Within evGW0@r2SCAN, BeCsAs (P6₃/mmc, #194) is found to have a calculated smallest direct gap of 1.597 eV. Within hybrid DFT (HSE06), Al₃As₂Sb (I4̄m2, #119) (+0.75% (110) biaxial strain) is found to have a calculated smallest direct gap of 1.820 eV. Within LDA (VWN), Mg₅CaAs₄ (P3̄m1, #164) is found to have a calculated smallest direct gap of 1.086 eV. Ti₂BiLiO₆ (Pmm2, #25) was studied in RS-DDH, where its calculated smallest direct gap equals 5.250 eV. Within hybrid DFT (HSE06), ordered Na₀.₅Li₀.₅AlTe₂ (I4̄, #82) is found to have a calculated smallest direct gap of 3.263 eV. ordered LiAl₀.₅In₀.₅Se₂ (I4̄, #82) was studied in hybrid DFT (HSE06), where its calculated smallest direct gap equals 3.204 eV, its hole mass (harmonic mean over directions) equals 0.654 m_e, its shear modulus (Hill average) equals 17.49 GPa, its Young's modulus (Hill average) equals 45.28 GPa, its elastic constant C11 equals 50.89 GPa and its elastic constant C12 equals 24.91 GPa. RhLaH₆ (R3̄m, #166) was studied in hybrid DFT (HSE06), where its calculated smallest direct gap equals 3.242 eV, its hole mass (harmonic mean over directions) equals 0.365 m_e, its shear modulus (Hill average) equals 46.60 GPa, its Young's modulus (Hill average) equals 114.4 GPa, its elastic constant C11 equals 149.5 GPa and its elastic constant C12 equals 38.55 GPa. Within hybrid DFT (HSE06), ScInW2N6 (Pm) (-3% biaxial strain in the (100) plane, other dimensions held) is found to have a calculated smallest direct gap of 2.556 eV, an energy relative to the unstrained cell of 28.07 meV/atom and a mean in-plane stress, positive in tension of -11.25 GPa. SnSrBa (P4/nmm, #129) (with the lattice vectors of BaCaSn) was studied in hybrid DFT (HSE06), where its calculated smallest direct gap equals 0.336 eV. Within DFT (r2SCAN), Cd₂RaSb₂ (P3̄m1, #164) (at p = 6 GPa) is found to have a calculated smallest direct gap of 0.524 eV. YLaRbKTe₄ (P2/m, #10) (+1.6% (001) biaxial strain) was studied in DFT (LDA), where its calculated smallest direct gap equals 1.461 eV. Within TASK, AlScO₃ (P2₁/m, #11) (+1.5% (100) biaxial strain) is found to have a calculated smallest direct gap of 6.352 eV.